Compound & Symmetry & System & Method & Remark & Result & expt. \\
\hline
WMoS$_{3}$Te & P3m1, no. 156 & phosphorus at the sulfur position (site 3 of 3), 1-in-12 replacement & r2SCAN meta-GGA & doubtful: it includes the strain energy of another functional's geometry & substitution energy 1.57 eV & - \\
HZO(010) slab & P2$_{1}$/m, no. 11 & 3.6 Å thick film & LAK & - & ionization potential 6.59 eV & - \\
wurtzite ZnO & P63mc & neutral Zn vacancy, 36-atom cell, Zn-rich & PET-OMat-S+D3(BJ) (machine-learned potential) & - & formation energy 5.47 eV & - \\
intermetallic Sr$_{4}$InBi & P4mm, no. 99 & - & DFT (PBE) & - & volume 41.4 Å³/atom & - \\
2H-WSSe & P63mc & sheet, 2 layers & rev-vdW-DF2 & doubtful & electron effective mass 0.62 m_e & - \\
cuprite-type silver(I) oxide & Pn-3m, no. 224 & - & HSE06+D3(BJ)-ATM & - & calculated band gap 1.29 eV & band gap 1.2 eV (approximate value) \\
Ba$_{2}$BiSbO$_{6}$ & P4/mmm, no. 123 & - & DFT (PBEsol) & doubtful & density of states within about 0.4 eV of the Fermi level 0.140 states/eV per atom & - \\
intermetallic AlZr(11-20) slab & P-6m2, no. 187 & 6.1 Å thick film & r2SCAN meta-GGA & - & density of states within about 0.2 eV of the Fermi level 0.565 states/eV per atom & - \\
zinc-blende GaBi & F-43m & Ge substituting for Ga, 1 in 16 & DFT (PBE) & doubtful: it includes the strain energy of another functional's geometry & substitution energy 0.55 eV & - \\
HfSi2N4 & I-42d & - & PW91 & doubtful: it includes the strain energy of another functional's geometry & formation energy -1.17 eV/atom & - \\
magnesium zirconium indium carbide (MgZrInC) & P-6m2, no. 187 & - & rev-vdW-DF2 & - & density of states within about 0.4 eV of the Fermi level 0.287 states/eV per atom & - \\
nickel triphosphide & Im-3, no. 204 & neutral nickel-site vacancy, supercell size: 32 atoms, chemical potential limit: Ni-rich & DFT (PBEsol) & - & formation energy 2.89 eV & - \\
tungsten molybdenum silicide (WMo$_{2}$Si$_{6}$) & C222, no. 21 & (001) facet, 6.6 Å thick film & r2SCAN meta-GGA & - & mean distance to the nearest neighbour 2.516 Å; distance between the film's outermost nuclei 4.453 Å; shortest distance between two atoms 2.440 Å & - \\
magnesium zinc oxide (MgZn$_{3}$O$_{4}$) & P3m1, no. 156 & (11-20) facet, 8.1 Å thick film & r2SCAN meta-GGA & - & ionization potential 6.04 eV & - \\
yttrium aluminum oxide (YAl$_{3}$O$_{6}$) & R3, no. 146 & neutral aluminum-site vacancy (site 1 of 3), pure-element reservoirs, 40-atom supercell & SevenNet-0 (machine-learned potential) & - & formation energy 10.06 eV & - \\
PtSSe & P2$_{1}$/m, no. 11 & sheet, number of layers: 2 & r2SCAN+D3(BJ) & - & calculated smallest direct gap 1.351 eV & - \\